First-principles data

polar orthorhombic (Pca21) Hf0.5Zr0.5O2 with Ti on 6.25% of the cation sites, cell and ions relaxed to zero stress, single Hf15Zr15Ti2O64 SQS cell / r2SCAN+rVV10 / mean Bader charge of Ti 2.36 e / mean Bader charge of Hf 2.73 e / mean Bader charge of Zr 2.69 e / mean Bader charge of O -1.34 e
tetragonal (P42/nmc) Hf0.5Zr0.5O2 doped with 6.25 at.% Ti (cation basis), epitaxial constraint: polar phase (111), biaxial strain -1%, orientation of lowest energy for this phase, 1 SQS, Hf15Zr15Ti2O64 / r2SCAN+rVV10 (remark: the tetragonal cell is distorted, and is tetragonal only on average) / mean Bader charge of Ti 2.33 e / mean Bader charge of Hf 2.73 e / mean Bader charge of Zr 2.70 e / mean Bader charge of O -1.35 e
tetragonal (P42/nmc) Hf0.5Zr0.5O2 with Ti on 37.5% of the cation sites, stress-free, one quasi-random Ti12Hf10Zr10O64 cell / r2SCAN+rVV10 (remark: the tetragonal cell is distorted, and is tetragonal only on average) / mean Bader charge of Ti 2.35 e / mean Bader charge of Hf 2.73 e / mean Bader charge of Zr 2.69 e / mean Bader charge of O -1.29 e
polar orthorhombic (Pca21) ZrO2 with Ti on 6.25% of the cation sites, epitaxial constraint: polar phase (111), biaxial strain +3%, orientation of lowest energy for this phase, 1 SQS, Zr30Ti2O64 / r2SCAN+rVV10 (remark: the best-oriented polar phase is strongly distorted) / mean Bader charge of Ti 2.36 e / mean Bader charge of Zr 2.69 e / mean Bader charge of O -1.33 e
polar orthorhombic (Pca21) ZrO2 with Ti on 12.5% of the cation sites, (001) film, biaxial strain ε = -2%, one quasi-random cation arrangement in a Zr28Ti4O64 cell / r2SCAN+rVV10 / mean Bader charge of Ti 2.35 e / mean Bader charge of Zr 2.68 e / mean Bader charge of O -1.32 e
antipolar orthorhombic (Pbca) HfO2 with Ti on 6.25% of the cation sites, clamped to the polar phase's (111) plane at -3% biaxial strain, in its own lowest orientation, one quasi-random Hf30Ti2O64 cell / r2SCAN+rVV10 / mean Bader charge of Ti 2.36 e / mean Bader charge of Hf 2.72 e / mean Bader charge of O -1.35 e
TiSi2 (Fddd) / r²SCAN / mean Bader charge of Ti 1.23 e / mean Bader charge of Si -0.62 e
Hf0.5Zr0.5O2:Ti (25 cat%) in the monoclinic P21/c phase, cell and ions relaxed to zero stress, single Hf12Zr12Ti8O64 SQS cell / r2SCAN+rVV10 / mean Bader charge of Ti 2.35 e / mean Bader charge of Hf 2.72 e / mean Bader charge of Zr 2.68 e / mean Bader charge of O -1.31 e
TiAl3 (I4/mmm) / r²SCAN / mean Bader charge of Ti 0.91 e / mean Bader charge of Al -0.31 e
polar orthorhombic (Pca21) HfO2 with Ti on 12.5% of the cation sites, (111) film, biaxial strain ε = +2%, one quasi-random cation arrangement in a Hf28Ti4O64 cell / r2SCAN+rVV10 / mean Bader charge of Ti 2.36 e / mean Bader charge of Hf 2.73 e / mean Bader charge of O -1.34 e
Ti-doped Pbcn HfO2 (25 cat.% Ti), cell and ions relaxed to zero stress, single Hf24Ti8O64 SQS cell / r2SCAN+rVV10 / mean Bader charge of Ti 2.37 e / mean Bader charge of Hf 2.73 e / mean Bader charge of O -1.32 e